Simulation summary

Formula & Case & Functional & Remark & Bulk-referenced ionization potential on the side with the higher vacuum level [eV] & Ionisation energy I from bulk Ev at the face with lower E_vac [eV] \\
\hline
unsupported (100) nanosheet comprising 8 cationic layers of t-Hf0.5Zr0.5O2 (P42/nmc) & hkl for a 3.6 × 3.6 × 5.2 Å cell, Hf/Zr planes alternating, +1 O (peroxide) per face per 37 Å² & r²SCAN+rVV10 & the same calculation in HSE06 missed its lab check; it may have no barrier to the lower form; only metastable; the k-mesh can miss a band edge & 7.03 & 7.00 \\